DFT results

| Crystal | Symmetry | Case | Functional | Remark | ΔE_sub [eV] |
|---|---|---|---|---|---|
| Al2 As1 Ga4 Sb5 | P3m1 | Sn atom occupying a Sb lattice site (SnSb) (site 3 of 5), substitution level 1/20 | DFT-PBEsol | - | 0.9 |
| Sb2 Se1 Y3 | P-3m1 | P atom occupying a Se lattice site (PSe), substitution level 1/4 | r²SCAN+SOC | doubtful: it includes the strain energy of another functional's geometry | 0.2 |
| ordered MgSe0.5Te0.5 | Cm | As atom occupying a Se lattice site (AsSe) (site 2 of 2), substitution level 1/12 | PET-OMat-S+D3(BJ) (machine-learned potential) | - | 2.2 |
| ordered Cd0.25Zn0.75Te | P-4m2 | Cl atom occupying a Te lattice site (ClTe) (next to 2 Cd and 2 Zn), substitution level 1/16 | DFT-HSE06 | - | 1.0 |
| Al1 Ca4 Zn2 | R-3m | Hg atom occupying an Al lattice site (HgAl), substitution level 1/4 | BLYP | doubtful: it includes the strain energy of another functional's geometry | -0.4 |
| Fe1 Ga2 Mn1 Pt4 | P4/mmm | Os atom occupying a Fe lattice site (OsFe), substitution level 1/4 | N12 | doubtful: it includes the strain energy of another functional's geometry | 1.7 |
| Bi1 Ge1 Te3 | P-31m | Sb atom occupying a Bi lattice site (SbBi), substitution level 1/6 | r²SCAN+D3(BJ) | - | 0.4 |
| zirconium pentatelluride | Cmcm | Sn atom occupying a Zr lattice site (SnZr), substitution level 1/6 | optB86b-vdW | doubtful: it includes the strain energy of another functional's geometry | 3.7 |